First-principles data

Zr4Mo4Si3Ge (Pm) | r2SCAN+SOC (remark: doubtful: it includes the strain energy of another functional's geometry) | energy of mixing from ZrMoSi and ZrMoGe in the Pnma structure: -0.670 meV/atom